[PET-OMat-S (machine-learned potential)] orthorhombic AgAuSr (Pnma): bulk modulus = 46 GPa
[SOGGA] monoclinic Zr2Sc2N3 (001) surface (C2/m), film 5.4 angstroms in thickness (remark: doubtful: it includes the strain energy of another functional's geometry): surface energy = 2.26 J/m2
[GGA-PBEsol] tetragonal GaCoRuV (P4mm), neutral vanadium-on-Ru antisite, 32 atoms per supercell: density of states within about 0.4 eV of the Fermi level = 0.852 states/eV per atom, net spin moment of the cell = 0.050 μB, largest spin moment on one atom = 0.530 μB
[r²SCAN] rhombohedral GaZn2Ag (R3m), In at the Zn position (In_{Zn}) (site 1 of 2), x_In = 25%: density of states within about 0.4 eV of the Fermi level = 0.284 states/eV per atom
[r²SCAN] Mn2FePdNi2 (P4mm), (110) surface, 3.9 Å film: surface energy = 1.87 J/m2
[HSE] Cs3AuGe4 (Pmmn), (100) surface, 17.8 Å film: theoretical smallest direct gap = 0.772 eV
[HSE03] tetragonal AgPdRb2F6 (I4/mmm), neutral F vacancy (V_{F}) (site 1 of 2), 30 atoms per supercell (remark: doubtful: the run may have ended in a false, metastable or unconverged electronic or spin state): density of states within about 0.4 eV of the Fermi level = 0.161 states/eV per atom
[HISS] monoclinic Ni4PtIr3Si8 (Pm), neutral Ni self-interstitial (Ni_{i}), 32 atoms per supercell: density of states within about 0.4 eV of the Fermi level = 0.158 states/eV per atom